Calculated properties

CdZn2Se3 in Imm2 was studied in PBEsol, where its lowest optical phonon frequency at Γ (imaginary shown as negative) equals 49.42 1/cm.
CaMgFe4O6 in C2/m was studied in HSE06 (remark: doubtful: the cell is unstable against strain in DFT), where its B0 equals 154 GPa.
Within AM05, PdCuAl2 in Fm-3m is found to have a D(E) averaged from about 0.2 eV below to about 0.2 eV above EF of 0.201 states/eV per atom and an average Fermi velocity of 12.15 10⁵ m/s.
Within PBEsol, Ag3ScLa2 in #123 is found to have a ΔHf of -0.24 eV atom⁻¹.
Within PBEsol, delafossite LaCuO2 in R-3m (+1% uniaxial strain along [11-20]) is found to have a lowest optical phonon frequency at Γ (imaginary shown as negative) of 112.3 1/cm.
ordered Cd0.75Zn0.25S0.25Te0.75 in #160 (-3% isotropic strain within the (11-20) plane) was studied in r²SCAN, where its lowest optical phonon frequency at Γ (imaginary shown as negative) equals 22.30 1/cm.
ordered Mg0.5Hg0.5Se in #122 (-1% uniaxial deformation along [001]) was studied in HSE06, where its average transverse strain equals 0.415 %.
Within r2SCAN+rVV10, PtTi3Se8 in #164 (remark: doubtful: it includes the strain energy of another functional's geometry) is found to have a ΔHf of -1.09 eV atom⁻¹.
PtRuMoTa in #47 was studied in HSE06 (remark: doubtful: it includes the strain energy of another functional's geometry), where its ΔHf equals -0.44 eV atom⁻¹.
HfCdN2 in #166 (+1.6% biaxial strain in (0001), no Poisson relaxation) was studied in PBEsol, where its ΔE vs. the undeformed cell equals 9.849 meV/atom and its avg. in-plane stress (+ = tension) equals 7.638 GPa.
In2Pb2O5 in #123 was studied in HSE06, where its cell volume per atom equals 15.5 A^3/atom.
Within PBEsol, ordered LiIn0.5Al0.5Se0.5S1.5 in #1 is found to have a ΔHf of -1.08 eV atom⁻¹.